Simulation summary

r2SCAN+D3(BJ) predicts that the (0001) facet of Fr2RbSb (space group P63/mmc) (film thickness 18.0 Å) has an E_vac − E_CBM of 1.52 eV. r²SCAN predicts that the (010) facet of Cd3Se2Te (space group Fdd2) (film thickness 13.2 Å) has an E_vac − E_CBM of 4.25 eV. HISS predicts that the (11-20) facet of CdMgSe3Zn (space group P3m1) (film thickness 6.2 Å) has an E_vac − E_CBM of 3.38 eV. PBEsol gives the (110) facet of Cu2HfSe3 (space group C2/m) (film thickness 11.2 Å) an E_vac − E_CBM of 4.56 eV. r2SCAN+rVV10 gives the (11-20) facet of O3PbSn (space group R-3c) (film thickness 11.6 Å) an E_vac − E_CBM of 4.22 eV. WC gives the (001) facet of Na4Se4Sn (space group P-421c) (film thickness 14.5 Å) an E_vac − E_CBM of 4.08 eV. rVV10 predicts that a 2D sheet of Se4TeZr (space group C2/m) (1 monolayer) has an E_vac − E_CBM of 4.87 eV. LDA predicts that a 2D sheet of As2Te3 has an E_vac − E_CBM of 4.55 eV. HSE06+D3(BJ) predicts that a 2D sheet of CdHgTe2 (space group P21/c) (1 monolayer) has an E_vac − E_CBM of 3.87 eV. N12-SX gives the (100) surface of Ba4As2O (space group I4mm) (10.1 Å film) an E_vac − E_CBM of 1.19 eV. mTASK predicts that the (101) facet of Br2Cl4OsRb2 (space group I4/mmm) (film thickness 11.6 Å) has an E_vac − E_CBM of 4.39 eV. PBEsol predicts that the (11-20) facet of Cd3Mg2S4Se (space group R3m) (film thickness 4.1 Å) has an E_vac − E_CBM of 3.72 eV. r²SCAN gives the (11-20) facet of Cd2MgSSe2 (space group P3m1) (film thickness 9.7 Å) an E_vac − E_CBM of 4.73 eV. HISS gives the (10-11) facet of Bi2O6Sr (space group P63/mcm) (film thickness 6.6 Å) an E_vac − E_CBM of 5.37 eV. PBEsol gives the (100) facet of Al4As3GaP2 (space group I-4m2) (film thickness 7.9 Å) an E_vac − E_CBM of 4.35 eV. AM05 gives the (100) facet of BaO3PtSr (space group C2/m) (film thickness 19.4 Å) an E_vac − E_CBM of 1.32 eV. HSE06 predicts that the (110) facet of Pb3Se2Te (space group P2/m) (film thickness 11.4 Å) has an E_vac − E_CBM of 4.00 eV. HSE06 predicts that the (111) facet of Cs2I6Po (space group Fm-3m) (film thickness 20.3 Å) has an E_vac − E_CBM of 3.91 eV. sX-LDA predicts that the (11-20) surface of RbScGeBr6 (space group P312) (14.0 Å film) has an E_vac − E_CBM of 3.47 eV. HSEsol gives the (010) facet of Al2As3Ga (space group Cmc21) (film thickness 10.4 Å) an E_vac − E_CBM of 3.73 eV. HSE06 predicts that the (001) facet of BH4K (space group P42/nmc) (film thickness 13.0 Å) has an E_vac − E_CBM of 0.64 eV. r²SCAN predicts that the (11-20) facet of CdS4Zn3 (space group R3m) (film thickness 3.9 Å) has an E_vac − E_CBM of 3.29 eV. rVV10 predicts that a 2D sheet of PtS9SeSn4 (space group Cm) (2 layers thick) (remark: doubtful) has an E_vac − E_CBM of 5.39 eV. MS0 gives the (010) surface of Ag2SiTe3 (space group Cc) (19.9 Å film) an E_vac − E_CBM of 4.35 eV.